{"compound": "WMo2TaTe8", "space_group": "Pm", "method": "rSCAN", "remark": "doubtful: it includes the strain energy of another functional's geometry", "formation energy [eV/atom]": -0.24}